According to PBEsol, a 2D sheet of WMoS4 (tungsten molybdenum sulfide) (-0.75% uniaxial strain in its plane, at right angles to a shortest lattice vector) has a conduction band minimum below the vacuum level of 3.97 eV.

According to PBE, intermetallic Pd2Cu3 in No. 123 (+2.25% shear strain between [110] and [001]) (remark: doubtful) has an electronic DOS in a window of about ±0.2 eV centered on the Fermi energy of 0.417 states/eV per atom.